When the recoil ejection of CuCl from the surface of copper (110) (clean starting surface, added chlorine coverage 1.4 nm⁻²) (kick along the outward normal to the group CuCl as a whole with ligands that it shared with its neighbours, which has 7 Cu-Cu and 1 Cl-Cu bonds to the surface and whose Cu lies 1.83 Å below the highest atom, 0.72 nm² cell at 0 K) is calculated with r2SCAN molecular dynamics (remark: this method missed its lab check on differences between elements' cohesive energies; the threshold for a recoil of one of its atoms alone could be quite different), the energy threshold for recoil-induced ejection (E_thr) is 4.34 eV and the threshold recoil energy as a multiple of the removal energy without relaxation is 1.00.
We ran r2SCAN molecular dynamics on the recoil ejection of SiH3 from the surface of clean Si(100)-p(2×2) buckled-dimer surface after addition of 13.5 H atoms per nm² (center-of-mass impulse on SiH₃ along the outward normal, with its Si atom 0.90 Å below the highest atom and 1 Si-Si bond to the substrate, cell area 1.18 nm², T = 0 K) (remark: this method missed its lab check on differences between elements' cohesive energies; the threshold for a recoil of one of its atoms alone could be quite different) and found that its energy threshold for recoil-induced ejection (E_thr) is 3.76 eV and its threshold recoil energy as a multiple of the removal energy without relaxation is 1.28.
We ran r2SCAN molecular dynamics on the recoil ejection of F from the surface of Si0.5Ge0.5(100)-(2×1), with one H on each dimer atom, then modified (added HF: 1.6 per nm²) (kick along the outward normal to the F atom, which has 1 F-Si bond to the surface and lies 0.23 Å below the highest atom, 1.22 nm² cell at 0 K) (remark: not checked against measurements) and found that its energy threshold for recoil-induced ejection (E_thr) is 7.74 eV and its threshold recoil energy as a multiple of the removal energy without relaxation is 1.23.